DFT results

the gas-phase dissociative electron attachment e⁻ + BHBr2 → BBr2⁻ + H
functional: PBE0-D3(BJ)//ωB97X-D3(BJ)
remark: not checked against measurements
thermochemical threshold E_th(0 K): 2.77 eV

amorphous In-Ga-O with In:Ga = 1:1, H atom (neighbours Ga at 1.71 Å (which has 4 O), In at 1.98 Å (5 O); nearest O at 2.35 and 2.47 Å) at interstitial H (charge -1; as H on metal; nearest metals Ga at 1.7 Å, In at 2.0 Å, Ga at 3.3 Å, In at 3.3 Å and In at 3.4 Å)
functional: HSE06 on r2SCAN geometries
remark: such values missed their lab check, which had only other elements; a learned potential made the glass; usually not the lowest form at this charge
²H quadrupole coupling C_Q (eQV_zz/h): 0.071 MHz
asymmetry parameter η of the electric field gradient tensor: 0.12